Computed values

Task: estimate the HSE06 on r²SCAN geometries result for an O atom (bonded to 1 In, 1 Ga and 1 Zn at 1.89 to 2.16 Å) in amorphous InGaZnO4 of low density (5.53 g/cm³) (defect-free, quenched sample 2) (remark: such values missed their lab check; a learned potential made the glass).
Answer: ¹⁷O NMR quadrupolar coupling parameter C_Q 4.38 MHz